- TaNb3B2C2 (Cm): DFT-PBEsol (remark: doubtful: the cell and its end members may not have kept one structure) formation energy referenced to the Cm phases of TaNb3B4 and TaNb3C4 342.1 meV/atom